1. rutile-type IrO2(101) surface, film thickness 5.2 Å: HSE06 hybrid DFT (remark: doubtful: it includes the strain energy of another functional's geometry) surface energy 1.90 J/m2